Calculated properties

Crystal; Case; Theory; Remark; Standard Gibbs energy change at 25 °C [kJ/mol]
the aqueous conversion of [MoOCl2(OH)3]²⁻ (distorted octahedral, doublet) to [MoO2Cl2(OH)]²⁻ (trigonal bipyramidal, doublet); balanced by liquid water; PBE0-D3(BJ)/SMD//B3LYP-D4 with no outer waters; not checked against measurements; -14.8
aqueous conversion of [WO(C6H4O2)(C6H5O2)2] (distorted octahedral, singlet, ligand bound by 4 phenolic O and 1 phenolic OH, protonated at coordinated phenolic O and phenolic O) to [WO(C6H5O2)3(OH)] (octahedral, singlet, ligand bound by 3 phenolic O and 1 phenolic OH, protonated at coordinated phenolic O and phenolic O ×2); "balanced by liquid water; ligand, in any protonation state: catecholate"; r2SCAN-D4/SMD//B3LYP-D4 with no outer waters; not checked against measurements; 20.5
aqueous conversion of [Fe(C7H4O3)(H2O)4]⁺ (octahedral, sextet, ligand bound by 1 carboxyl O and 1 phenolic O) to [Fe(C7H5O3)(OH)(H2O)3]⁺ (octahedral, sextet, ligand bound by 2 carboxyl O, protonated at phenolic O); "balanced by liquid water; ligand, in any protonation state: salicylate"; LC-ωPBE-D3(BJ)/SMD//B3LYP-D4 with no outer waters; not checked against measurements; 14.1
aqueous conversion of [Fe(C6H12NO4)(H2O)2]²⁺ (distorted octahedral, sextet, ligand bound by 2 alcohol OH, 1 amine N and 1 carboxyl O, protonated at coordinated alcohol O ×2) to [Fe(C6H13NO4)(OH)(H2O)3]²⁺ (octahedral, sextet, ligand bound by 1 alcohol OH and 1 carboxyl O, protonated at alcohol O, amine N and coordinated alcohol O); "balanced by liquid water; ligand, in any protonation state: bicinate"; ωB97M-V/SMD//B3LYP-D4 with no outer waters; not checked against measurements; 17.0
aqueous conversion of [MoO(H2PO4)(OH)2(H2O)2] (distorted octahedral, doublet, ligand bound by 1 phosphoryl O, protonated at phosphoryl O ×2) to [MoO(H2PO4)(OH)2(H2O)] (square pyramidal, doublet, ligand bound by 1 phosphoryl O, protonated at phosphoryl O ×2); "balanced by liquid water; ligand, in any protonation state: phosphate"; PBE0-D3(BJ)/SMD//B3LYP-D4 with no outer waters; not checked against measurements; -0.7
aqueous conversion of [Ti(C2H5NO2)(OH)(H2O)4]²⁺ (octahedral, doublet, ligand bound by 1 carboxyl O, protonated at amine N) to [Ti(C2H4NO2)(H2O)4]²⁺ (octahedral, doublet, ligand bound by 1 amine N and 1 carboxyl O); "balanced by liquid water; ligand, in any protonation state: glycinate"; PBE0-D3(BJ)/SMD//B3LYP-D4 with no outer waters; not checked against measurements; 16.7
the aqueous conversion of [TiO(H3SiO4)2(OH)2]²⁻ (distorted square pyramidal, singlet, ligand bound by 2 O, protonated at O ×6) to [TiO(H2SiO4)(H3SiO4)(OH)]²⁻ (tetrahedral, singlet, ligand bound by 2 O, protonated at O ×5); "balanced by liquid water; ligand, in any protonation state: silicate"; PBE0-D3(BJ)/SMD//B3LYP-D4 with no outer waters; not checked against measurements; -8.8
the aqueous conversion of [WOF2(OH)2]⁻ (distorted trigonal bipyramidal, doublet) to [WOF2(OH)2(H2O)]⁻ (octahedral, doublet); balanced by liquid water; ωB97M-V/SMD//B3LYP-D4 with no outer waters; not checked against measurements; 1.7